Within non-spin-polarized r2SCAN+rVV10//rev-vdW-DF2, the reaction SiICH2CHCH2* → CH2CHCH2* + SiI* on PtSi(011) (remark: the same calculation in rev-vdW-DF2 missed its lab check; these minima needn't be the lowest) is found to have an intrinsic forward barrier from the minimum immediately before the transition state of 0.031 eV and a reverse barrier height measured from the first local minimum past the saddle point of 0.104 eV.
individual Ta atom on a free-standing 1H-WSe2 monolayer in which O occupies one Se site of the upper Se plane was studied in r2SCAN+rVV10 (remark: this method missed its lab check; a lower state that displaces an atom of the sheet isn't counted), where its E_ads at the most favorable site, referenced to the isolated atom, positive for binding equals 3.87 eV, its energy relative to bulk Ta at its deepest site equals 4.44 eV and its most favorable site energy, adatom on the perfect sheet as reference equals -1.88 eV.
Within r2SCAN+rVV10, the reaction HfCp(OMe)3 → C8H13HfO3* + H* (by C-H scission; HfCp(OMe)3 = (cyclopentadienyl)trimethoxohafnium) on bare Cu(111) (0.88 nm² cell) (remark: this method missed its lab check on barriers; crowded by its periodic images) is found to have a ΔE‡ (from the adsorbed state) of 1.17 eV and an apparent barrier (transition state vs. separated reactants) of -0.17 eV.
P at an interstitial site in C-type Y2O3 was studied in r2SCAN with HSE06 band edges (remark: a lower state may be missing; the host's gap may be too narrow), where its (+/−) charge transition level above the VBM equals 3.66 eV, its (+/−) charge transition level below the CBM equals 2.00 eV, its (−/3−) charge transition level above the VBM equals 4.07 eV and its (−/3−) charge transition level below the CBM equals 1.58 eV.
Within DFT (r2SCAN), wz-ZnO with a cation-site Mg concentration of 66.7% ((0001) epitaxial film, -1% biaxial strain, alloy modeled by one Mg32Zn16O48 SQS, polarization reversal of 48 formula units along the lowest path found without constraints) (remark: not checked against measurements) is found to have a switching barrier E_b of 60.4 meV per formula unit.
Within ωB97X-D3(BJ), the IrClF5···TiCl3F product complex formed by gas-phase ligand exchange between IrF6 and TiCl4 (spin-3/2 state) is found to have a d(Ti–F) for the bond formed by the reaction of 1.73 Å and a Mayer bond order of the new Ti–F bond made by the reaction of 1.12.
the transition state of the gas-phase reaction Hf(N(CH3)2)4 + cyclo[NHSiH2NHSiH2] → Hf(cyclo[NSiH2NHSiH2])(N(CH3)2)3 + HN(CH3)2 (singlet path; second reactant: a molecular model of a silazane ring of two Si; surface modeled: silicon nitride) was studied in ωB97X-D3(BJ), where its length of the forming H–N bond equals 1.40 Å and its Mayer bond order between the bond-forming H and N atoms equals 0.33.
Within HSE06 (relaxed in HSE06) + transition-state theory with r2SCAN prefactors, an O vacancy in amorphous Ga2O3 (remark: a learned potential made the glass; not checked against measurements) is found to have a standard deviation among samples of the activation energy of the defect diffusivity D, charge +2, 100 to 400 °C of 0.26 eV.
The reaction OH* + benzotriazole → C6H4N3* + H2O on methylated amorphous SiO2 (a model of SiOCH), with 2.8 Si-CH3 and 1.4 OH per nm² (1.45 nm² cell) was studied in r2SCAN+rVV10 (remark: this method missed its lab check on barriers; one patch of a glass that a learned potential made; the slab may have a lower form), where its ΔE‡ (from the adsorbed state) equals 1.37 eV and its apparent barrier (transition state vs. separated reactants) equals 0.43 eV.
Within r2SCAN+rVV10//rev-vdW-DF2, the reaction CH2C(O)CHCC* → CCCHCO* + CH2* on Ru(10-11) (remark: the same calculation in rev-vdW-DF2 missed its lab check) is found to have an E_a from the adsorbed reactant of 1.06 eV.
Within rev-vdW-DF2, c-CH2CH2CH2CH2CH2 on RhAl(110) with mixed Al/Rh termination is found to have a ΔE_ZPE upon adsorption of -0.05 eV, a q_ads (Bader) of -0.02 e, a work function change upon adsorption at one adsorbate per 1.01 nm² of -0.62 eV and a highest harmonic vibrational frequency of the adsorbate of 2996 cm⁻¹.
Within LAK ΔSCF on r2SCAN geometries, an O atom (neighbours Zn at 1.92 Å (which has 4 O), Zn at 1.94 Å (3 O), Zn at 2.05 Å (4 O), In at 2.14 Å (6 O); 2.52 Å from the defect) at an O vacancy (charge 0; the missing O was bonded to 2 In and 2 Zn; nearest metals Zn at 1.7 Å, In at 1.8 Å, In at 2.1 Å, Zn at 2.9 Å and Zn at 3.5 Å) in a-InZnO (In:Zn = 1:2) (remark: not checked against measurements; a learned potential made the glass; it may ionize in a larger cell) is found to have an O 1s binding energy relative to the average for oxygen in the defect-free film of 0.06 eV.